## monoclinic Li$_3$Ni$_2$SbO$_6$ in C2/m, #12
r2SCAN+U results
density ρ: 5.27 g cm⁻³
formation energy with respect to competing phases: -28 meV atom⁻¹

## γ-Ti$_3$O$_5$
r2SCAN+U results
K$_0$: 191 GPa

## glaserite-type K$_3$ScV$_2$O$_8$(0001) slab
DFT-r2SCAN results
E$_{vac}$ − E$_{VBM}$: 6.32 eV

## Pb2P3O10 in Cm
DFT-r2SCAN results
density ρ: 5.54 g cm⁻³
formation energy with respect to competing phases: 64 meV atom⁻¹
cohesive energy per atom: 4.96 eV atom⁻¹
total density of states (TDOS) at E$_F$: 0.33 per eV per atom

## rhombohedral ordered MnFe$_2$Ge$_{0.5}$Si$_{0.5}$ in R-3m, #166
DFT-r2SCAN results
formation energy from the elements: -0.08 eV atom⁻¹

## cubic Li$_2$MgIn in Fm-3m, #225
DFT-r2SCAN results
mean E$_{vac}$ for a set of vacancies: 0.68 eV

## TcCo2In8 in Cmmm
DFT-r2SCAN results
elongation of the Wulff polyhedron: 1.01
flatness of the equilibrium crystal shape: 1.042
dominant facet family's share of the equilibrium crystal shape (ECS) area: 33 %
average surface energy of the equilibrium crystal shape: 0.94 J/m2
5 nm particle formation energy: 0.176 eV atom⁻¹
sphericity of the equilibrium crystal shape: 0.95

## Ge3As2Te6 in R-3m
r2SCAN+D4 results
E$_{exfol}$: 17.0 meV Å⁻²

## Cu2SnTeS2 in Imm2
DFT-r2SCAN results
G-modulus: 27 GPa
Young's modulus E: 71 GPa

## tetragonal Ba$_3$PbBr$_4$F$_4$(110) slab in P4mm, #99
r2SCAN+rVV10 results
remark: a learned potential puts a cut that couldn't be used 0.26 J/m² lower; the crystal distorts in a learned potential
CBM depth below vacuum (semi-local functional): 2.42 eV
semilocal IP: 6.74 eV

## MgPtZn in Cmcm, (130) surface
DFT-r2SCAN results
surface energy σ: 1.03 J/m2

## Ti6ZnSb in Pm-3, (211) surface
DFT-PBEsol results
WF: 3.78 eV